DFT results

* trigonal WCrSi<sub>4</sub>C<sub>6</sub> (P3m1): hybrid DFT (HSE06) magnetization M 0.18 Bohr magnetons per atom
* hexagonal RbFeI<sub>3</sub> (P6<sub>3</sub>/mmc), parallel spins: HSE12s magnetization M 0.80 Bohr magnetons per atom
* orthorhombic ZnBi<sub>2</sub>O<sub>6</sub> (Pnnm): DFT (r2SCAN) calculated density 7.945 g/cm^3, average distance from each atom to its closest neighbor 2.062 angstrom, lattice parameter along the a axis 4.885 angstrom, lattice parameter b 5.457 angstrom, unit cell dimension c 9.085 angstrom, average Zn-site bond length (6 nearest neighbors) 2.079 angstrom
* monoclinic In<sub>2</sub>Sb<sub>2</sub>Se<sub>3</sub>Te<sub>3</sub> (P2/m): HSE06+D3(BJ) DOS within ~0.2 eV of E<sub>F</sub> 0.231 states/eV per atom
* monoclinic Cu<sub>2</sub>In<sub>2</sub>S<sub>3</sub>Te (C2), at a pressure of 3 GPa: DFT (r2SCAN) computed minimum direct band gap 0.471 eV
* rhombohedral V<sub>3</sub>Mo<sub>2</sub> (R-3m), uniaxial strain ∥ [11-20]: -1.5%: DFT-PBEsol DOS within ~0.2 eV of E<sub>F</sub> 0.820 states/eV per atom, strain-induced change in total energy 1.691 meV atom⁻¹, uniaxial tensile stress (negative in compression) -2.889 GPa
* orthorhombic VRhCoPt (Pmmm): PBEsol+SOC DOS within ~0.2 eV of E<sub>F</sub> 0.824 states/eV per atom, maximum local spin moment 0.867 μ_B, maximum absolute site-resolved orbital moment m<sub>orb</sub> 0.016 μ_B
* MnCoN2 (I-42d): AM05 (remark: doubtful: it includes the strain energy of another functional's geometry) heat of formation -0.39 eV per atom
* monoclinic AuAl (P2<sub>1</sub>/m), +1.5% strain along the [001] axis, no transverse cell relaxation: optB88-vdW computed band gap 0.00 eV [measured: unstrained AuAl (monoclinic B31, P21/m): band gap = 0 eV (metallic, no gap)]
* B8 BaO, -2.4% (11-20) biaxial strain, out-of-plane dimension fixed: WC strain-induced change in total energy 13.93 meV atom⁻¹, average in-plane stress (tensile positive) -4.806 GPa
* monoclinic MnAg<sub>2</sub> (C2/m), under biaxial strain of +1.5% in the (010) plane: BLYP magnetization M 0.00 Bohr magnetons per atom
* trigonal Cs<sub>6</sub>OSe<sub>2</sub> (P-3m1), at a pressure of 0.5 GPa: DFT (r2SCAN) computed band gap 2.33 eV
* tetragonal Ti<sub>5</sub>In<sub>4</sub> (I4/mmm), shear strain of +4.5% between the [100] and [001] directions: DFT (r2SCAN) average distance from each atom to its closest neighbor 2.825 angstrom, min. In–1NN distance 2.866 angstrom
* rhombohedral Zn<sub>6</sub>S<sub>3</sub>Se<sub>2</sub>Te (R3m): DFT-PBEsol (remark: doubtful: the gap is so narrow that the bands may be inverted) hole effective mass m<sub>h</sub>* harmonically averaged over directions 0.265 m_0
* monoclinic CoNiAgSb<sub>4</sub> (C2/m), under biaxial strain of +1% in the (010) plane: TM DOS within ~0.4 eV of E<sub>F</sub> 0.556 states/eV per atom
* tetragonal CaNb<sub>2</sub>O<sub>6</sub> (P4/mmm): hybrid DFT (HSE06) computed band gap 2.85 eV